Calculated properties

compound	symmetry	case	experimental value	theory	remark	γ_surf [J m⁻²]
Ca5Ge2N6 (1 1 2)	C2/c	-	-	r2SCAN	-	1.1
Cr3Si-type PtV3 (3 2 1)	-	-	-	r2SCAN	-	2.8
Al2Ta3C (2 2 1)	P4132	-	-	r2SCAN	-	2.5
Ni4Ti3P4 (0 0 1)	Pm	no spin	-	r2SCAN	-	1.9
CoNbAs (1 1 2)	Pnma	-	-	r2SCAN	-	1.6
CoMn3 (0 0 1)	Cmcm	-	-	r2SCAN	-	2.0
Na4SiO4 (1 0 -1)	P-1	-	-	r2SCAN	-	0.6
BaN6 (0 1 1)	P21/m	-	-	r2SCAN	-	0.3
InPt4Sc3 (0 0 1)	Pmma	-	-	r2SCAN	-	1.2
ZnNi4Ti3 (01-15)	R-3m	-	-	r2SCAN	-	2.0
LuCs3I6 (2 2 -1)	C2	-	-	r2SCAN+rVV10	-	0.2
AlGaMo4C2 (20-21)	P-6m2	-	-	r2SCAN	-	2.0
antiperovskite AlSc3C (3 1 0)	-	-	-	r2SCAN	-	1.9
orthorhombic GeS2	Fdd2	(111) surface	-	r2SCAN+rVV10	-	0.3
GaNb5B2 (0 0 1)	I4/mcm	-	-	r2SCAN	-	2.4
TiKCsO3 (0 0 1)	C2/c	-	-	r2SCAN	-	0.4
Sn2CdMgP4 (1 0 0)	I-4	-	-	r2SCAN+rVV10	-	0.9
Ni2Mg3Ho2 (0 6 1)	Cmmm	no spin	-	r2SCAN	-	1.1
Ni5Si (1 3 1)	Cmmm	-	-	r2SCAN	-	2.0
Sc4GeS2	I4/mmm	(100) surface	-	r2SCAN	-	0.8
Y2Be2GeO7	P-421m	(201) surface	-	r2SCAN	-	1.3
alpha-Zr	P63/mmc	(10-10) surface	Zr (α (hcp), P63/mmc): mean surface energy = 1.9 J/m²	r2SCAN	-	1.8
Ag6BaO4 (1 0 0)	Pnna	-	-	r2SCAN	perhaps lowered by a distortion	0.8
Ni2BaF6 (2 0 1)	Pnma	-	-	r2SCAN+U	-	0.6
TlZn2Sb2 (3 0 1)	I4cm	-	-	r2SCAN	-	0.4
Pr2N (01-13)	P-3m1	-	-	r2SCAN	-	0.8
CuP2O6 (0 1 0)	C2/c	-	-	r2SCAN	-	0.7
Cd4TeSeS2	I-42m	(001) surface	-	r2SCAN	-	0.5
SnAl2Ga3La3O14 (11-21)	P321	-	-	r2SCAN	perhaps lowered by a distortion	1.3
SnNi4 (0 1 1)	Imma	-	-	r2SCAN	-	1.7
SrP2 (0 1 0)	P21/c	-	-	r2SCAN+rVV10	may be polar	0.9
GeTeSe (1 0 1)	P21/m	-	-	r2SCAN+rVV10	-	0.3